Task: estimate the r2SCAN result for orthorhombic Sc7S [Cmcm].
Answer: electrons per atom (filled shells, Sc 3d) 1.9, band centre from the Fermi level (filled shells, Sc 3d) -0.94 eV, electrons per atom (filled shells, S 3p) 4.8 and band centre from the Fermi level (filled shells, S 3p) -5.43 eV

Q: What does r2SCAN give for monoclinic LiAg3Te2 [C2/m]?
A: The electrons per atom (filled shells, Ag 4d) is 9.9, the band centre from the valence band top (filled shells, Ag 4d) is -4.53 eV, the electrons per atom (filled shells, Te 5s) is 1.8, the band centre from the valence band top (filled shells, Te 5s) is -11.42 eV, the electrons per atom (filled shells, Te 5p) is 4.8 and the band centre from the valence band top (filled shells, Te 5p) is -2.73 eV.

Q: What does r2SCAN give for monoclinic Ra2LaTaO6 [C2/m]?
A: The electrons per atom (filled shells, La 5d) is 1.3, the band centre from the valence band top (filled shells, La 5d) is -2.22 eV, the electrons per atom (filled shells, La 4f) is 0.3, the band centre from the valence band top (filled shells, La 4f) is -1.16 eV, the electrons per atom (filled shells, Ta 5d) is 2.4 and the band centre from the valence band top (filled shells, Ta 5d) is -2.93 eV.

Q: What does r2SCAN give for tetragonal MgTa4Rh5 [P4/mmm]?
A: The electrons per atom (filled shells, Ta 5d) is 3.8, the band centre from the Fermi level (filled shells, Ta 5d) is -2.82 eV, the electrons per atom (filled shells, Rh 4d) is 8.3 and the band centre from the Fermi level (filled shells, Rh 4d) is -3.12 eV.

Q: What does r2SCAN+rVV10 give for monoclinic HgAs2Cl6 [C2/c]?
A: The electrons per atom (filled shells, Hg 5d) is 10, the band centre from the Fermi level (filled shells, Hg 5d) is -6.91 eV, the electrons per atom (filled shells, As 4s) is 1.4, the band centre from the Fermi level (filled shells, As 4s) is -10.44 eV, the electrons per atom (filled shells, As 4p) is 2.0 and the band centre from the Fermi level (filled shells, As 4p) is -6.38 eV.

Task: estimate the r2SCAN result for hexagonal La3Ni3Bi [P6_3/m].
Answer: electrons per atom (filled shells, La 5d) 2.2, band centre from the Fermi level (filled shells, La 5d) -1.88 eV, electrons per atom (filled shells, La 4f) 0.2, band centre from the Fermi level (filled shells, La 4f) -1.47 eV, electrons per atom (filled shells, Ni 3d) 8.8 and band centre from the Fermi level (filled shells, Ni 3d) -1.87 eV

Q: What does r2SCAN give for triclinic KPbHF6 [P1]?
A: The electrons per atom (filled shells, K 3p) is 6.0, the band centre from the valence band top (filled shells, K 3p) is -8.89 eV, the electrons per atom (filled shells, Pb 6s) is 0.8, the band centre from the valence band top (filled shells, Pb 6s) is -5.63 eV, the electrons per atom (filled shells, Pb 6p) is 0.7 and the band centre from the valence band top (filled shells, Pb 6p) is -2.39 eV.

Q: What does r2SCAN give for Li3Pd2Sn [Fddd]?
A: The electrons per atom (filled shells, Pd 4d) is 9.5, the band centre from the Fermi level (filled shells, Pd 4d) is -3.04 eV, the electrons per atom (filled shells, Sn 5s) is 1.4, the band centre from the Fermi level (filled shells, Sn 5s) is -8.02 eV, the electrons per atom (filled shells, Sn 5p) is 3.3 and the band centre from the Fermi level (filled shells, Sn 5p) is -2.98 eV.

Q: What does r2SCAN give for tetragonal La2MgIn [P4/mmm]?
A: The electrons per atom (filled shells, La 5d) is 2.4, the band centre from the Fermi level (filled shells, La 5d) is -1.31 eV, the electrons per atom (filled shells, La 4f) is 0.1, the band centre from the Fermi level (filled shells, La 4f) is -0.73 eV, the electrons per atom (filled shells, In 5s) is 1.2 and the band centre from the Fermi level (filled shells, In 5s) is -5.27 eV.

Task: estimate the r2SCAN result for IrIn2Ga [I41/amd].
Answer: electrons per atom (filled shells, Ir 5d) 8.0, band centre from the valence band top (filled shells, Ir 5d) -3.17 eV, electrons per atom (filled shells, In 5s) 1.3, band centre from the valence band top (filled shells, In 5s) -5.36 eV, electrons per atom (filled shells, In 5p) 1.6 and band centre from the valence band top (filled shells, In 5p) -2.90 eV

Q: What does r2SCAN+U give for spinel LiFeCr4O8?
A: The electrons per atom (filled shells, Fe 3d) is 5.7, the band centre from the valence band top (filled shells, Fe 3d) is -6.49 eV, the electrons per atom (filled shells, Cr 3d) is 4.1, the band centre from the valence band top (filled shells, Cr 3d) is -2.36 eV, the electrons per atom (filled shells, O 2p) is 5.1 and the band centre from the valence band top (filled shells, O 2p) is -3.83 eV.

Task: estimate the r2SCAN+rVV10 result for rhombohedral Y2RhTe [R3m].
Answer: electrons per atom (filled shells, Te 5p) 4.6 and band centre from the Fermi level (filled shells, Te 5p) -3.33 eV

Task: estimate the r2SCAN result for Ti3Ru2Au [P4/mmm].
Answer: electrons per atom (filled shells, Ti 3d) 2.8, band centre from the Fermi level (filled shells, Ti 3d) -2.46 eV, electrons per atom (filled shells, Ru 4d) 7.4, band centre from the Fermi level (filled shells, Ru 4d) -3.09 eV, electrons per atom (filled shells, Au 5d) 9.6 and band centre from the Fermi level (filled shells, Au 5d) -5.30 eV

Task: estimate the r2SCAN result for cubic Al5Se8 [F-43m].
Answer: electrons per atom (filled shells, Al 3p) 1.7, electrons per atom (filled shells, Se 4p) 4.5 and band centre from the Fermi level (filled shells, Se 4p) -2.34 eV

Q: What does r2SCAN give for tetragonal Y4RuZn3 [P4/mmm]?
A: The electrons per atom (filled shells, Y 4d) is 2.4, the band centre from the Fermi level (filled shells, Y 4d) is -1.77 eV, the electrons per atom (filled shells, Ru 4d) is 7.5, the band centre from the Fermi level (filled shells, Ru 4d) is -1.71 eV, the electrons per atom (filled shells, Zn 3d) is 9.9 and the band centre from the Fermi level (filled shells, Zn 3d) is -7.21 eV.

Task: estimate the r2SCAN+U result for monoclinic CeWO4Br [Pc].
Answer: electrons per atom (filled shells, Ce 5d) 1.1, band centre from the valence band top (filled shells, Ce 5d) -4.56 eV, electrons per atom (filled shells, Ce 4f) 1.2, band centre from the valence band top (filled shells, Ce 4f) -0.25 eV, electrons per atom (filled shells, W 5d) 3.0 and band centre from the valence band top (filled shells, W 5d) -6.20 eV

Q: What does r2SCAN give for orthorhombic Y3CuGe2 [Pnma]?
A: The electrons per atom (filled shells, Ge 4p) is 3.4 and the band centre from the Fermi level (filled shells, Ge 4p) is -2.24 eV.

Q: What does r2SCAN give for LiScPu2S4 [P2/m]?
A: The electrons per atom (filled shells, Sc 3d) is 1.7, the electrons per atom (filled shells, Pu 6d) is 2.1, the electrons per atom (filled shells, Pu 5f) is 5.5, the band centre from the Fermi level (filled shells, Pu 5f) is -1.08 eV, the electrons per atom (filled shells, S 3p) is 4.6 and the band centre from the Fermi level (filled shells, S 3p) is -4.40 eV.

Q: What does r2SCAN give for tetragonal Sr2Rh4ZnGa3 [P-4m2]?
A: The electrons per atom (filled shells, Ga 4p) is 2.2 and the band centre from the Fermi level (filled shells, Ga 4p) is -2.68 eV.

Task: estimate the r2SCAN result for monoclinic BaRh2Si9 [C2/c].
Answer: electrons per atom (filled shells, Ba 5p) 5.9, band centre from the valence band top (filled shells, Ba 5p) -13.88 eV, electrons per atom (filled shells, Rh 4d) 8.4, band centre from the valence band top (filled shells, Rh 4d) -3.53 eV, electrons per atom (filled shells, Si 3p) 2.8 and band centre from the valence band top (filled shells, Si 3p) -4.06 eV

Task: estimate the r2SCAN result for hexagonal HoIrSn [P-62m].
Answer: electrons per atom (filled shells, Sn 5p) 2.7 and band centre from the Fermi level (filled shells, Sn 5p) -3.20 eV

Task: estimate the r2SCAN result for Y2InAl [Amm2].
Answer: electrons per atom (filled shells, Al 3p) 2.4 and band centre from the Fermi level (filled shells, Al 3p) -1.68 eV

Q: What does r2SCAN give for tetragonal LaCu2Ga2 [P4/nmm]?
A: The electrons per atom (filled shells, La 5d) is 2.2, the band centre from the Fermi level (filled shells, La 5d) is -2.31 eV, the electrons per atom (filled shells, La 4f) is 0.2, the band centre from the Fermi level (filled shells, La 4f) is -1.71 eV, the electrons per atom (filled shells, Cu 3d) is 9.7 and the band centre from the Fermi level (filled shells, Cu 3d) is -3.21 eV.

Task: estimate the r2SCAN result for tetragonal Co4ZnGa5 [P4/mmm].
Answer: electrons per atom (filled shells, Co 3d) 8.0, band centre from the Fermi level (filled shells, Co 3d) -1.90 eV, electrons per atom (filled shells, Zn 3d) 9.9, band centre from the Fermi level (filled shells, Zn 3d) -8.34 eV, electrons per atom (filled shells, Ga 4s) 1.1 and band centre from the Fermi level (filled shells, Ga 4s) -7.69 eV

Task: estimate the r2SCAN result for orthorhombic Ba3Al2SnGe [Imm2].
Answer: electrons per atom (filled shells, Ba 5p) 6.0, band centre from the Fermi level (filled shells, Ba 5p) -14.07 eV, electrons per atom (filled shells, Al 3p) 2.5, band centre from the Fermi level (filled shells, Al 3p) -2.38 eV, electrons per atom (filled shells, Sn 5s) 1.5 and band centre from the Fermi level (filled shells, Sn 5s) -7.23 eV

Task: estimate the r2SCAN result for monoclinic BiCo2GaS6 [P2_1/m].
Answer: electrons per atom (filled shells, Bi 6s) 1.9, band centre from the valence band top (filled shells, Bi 6s) -10.65 eV, electrons per atom (filled shells, Bi 6p) 2.2, electrons per atom (filled shells, Co 3d) 7.6, band centre from the valence band top (filled shells, Co 3d) -1.91 eV and electrons per atom (filled shells, Ga 4s) 1.0

Q: What does r2SCAN+rVV10 give for triclinic C12H14N2NiO8 [P-1]?
A: The electrons per atom (filled shells, C 2p) is 2.5, the band centre from the valence band top (filled shells, C 2p) is -5.56 eV, the electrons per atom (filled shells, O 2p) is 4.9 and the band centre from the valence band top (filled shells, O 2p) is -4.15 eV.

Q: What does r2SCAN give for monoclinic Rb5SbO5 [C2/c]?
A: The electrons per atom (filled shells, O 2p) is 5.2 and the band centre from the valence band top (filled shells, O 2p) is -1.25 eV.

Q: What does r2SCAN give for tetragonal Y2PdPt3Al4 [P-4m2]?
A: The electrons per atom (filled shells, Al 3p) is 2.2 and the band centre from the Fermi level (filled shells, Al 3p) is -3.35 eV.

Q: What does r2SCAN give for orthorhombic YZn10Ga2 [Fmmm]?
A: The electrons per atom (filled shells, Ga 4p) is 3.2 and the band centre from the Fermi level (filled shells, Ga 4p) is -4.44 eV.

Task: estimate the r2SCAN+rVV10 result for triclinic AgMn(IO3)4 [P-1].
Answer: electrons per atom (filled shells, O 2p) 4.8 and band centre from the valence band top (filled shells, O 2p) -3.57 eV

Q: What does r2SCAN+rVV10 give for rhombohedral FrK2Ag3As2 [R-3m]?
A: The electrons per atom (filled shells, K 3p) is 6.0, the band centre from the valence band top (filled shells, K 3p) is -14.50 eV, the electrons per atom (filled shells, Ag 4d) is 9.8, the band centre from the valence band top (filled shells, Ag 4d) is -4.09 eV, the electrons per atom (filled shells, As 4s) is 1.8 and the band centre from the valence band top (filled shells, As 4s) is -9.90 eV.